compound & case & functional & remark & energy required to remove the H atom to a free atom, with the Fermi level at the VBM of amorphous InGaZnO4 [eV] & H binding energy with E_F at midgap of a-InGaZnO4 (free-atom reference, positive = bound) [eV] & detachment energy of hydrogen as a free atom when the Fermi level lies at the conduction band edge of amorphous InGaZnO4 [eV] \\
\hline
missing O atom with H added, near the boundary of amorphous SiO2 on amorphous InGaZnO4 & within non-crystalline InGaZnO4, 6.3 Å from interface no. 2 & r2SCAN & one site in one model; an unsure charge correction; a lower structure may be missing; the passivant doesn't stay bonded at the defect; not checked against measurements & 4.49 & 3.74 & 2.98 \\
Sn_Ga with added H near the a-Al2O3/a-InGaZnO4 interface & within non-crystalline InGaZnO4, 6.9 Å from interface no. 1 & HISS & one site in one model; includes a wider rearrangement of the stack; not checked against measurements & 6.39 & 4.61 & 2.84 \\